Li$_{2}$CuAl$_{4}$Si$_{2}$ (space group #139) by r²SCAN => modulus of rigidity 37.3 GPa, tensile modulus 92.9 GPa
Ca$_{4}$Mg$_{2}$Sb$_{2}$S$_{3}$ (space group #164) by r²SCAN+rVV10 => modulus of rigidity 34 GPa, tensile modulus 83 GPa
Nd$_{2}$Se$_{2}$S (space group #62) by r²SCAN+rVV10 => modulus of rigidity 32 GPa, tensile modulus 84 GPa
Ti$_{3}$Ga$_{2}$N$_{2}$ (space group #164) by r²SCAN => modulus of rigidity 93 GPa, tensile modulus 234 GPa